Computed values

| compound | symmetry | system | theory | remark | ²⁹Si Fermi contact term [MHz] | silicon-29 dipolar hyperfine coupling constant (A∥ − A_iso)/2 [MHz] |
|---|---|---|---|---|---|---|
| c-Si | - | substitutional gallium atom paired with a substitutional gold atom, charge -1, spin 1/2, about Cs symmetry, nucleus: Si with 3 Si at 2.34 to 2.37 Å and 1 Ga at 2.39 Å, 4.49 Å from the atom with the most spin, mean of 2 alike | DD-PBE0 on HSE06 geometries | the isotropic part lacks core polarization | -11.2 | -2.93 |
| 4H-SiC | #186 | carbon-site fluorine paired with silicon-site beryllium, 4H polytype, charge 0, spin 1/2, on the hexagonal site of Si and the quasi-cubic site of C, about C1 symmetry, nucleus: Si with 3 C at 1.83 to 1.85 Å and 1 F at 1.85 Å, 3.45 Å from the atom with the most spin | HSE06 | this charge is never the stable one; the isotropic part lacks core polarization | -6.69 | -5.26 |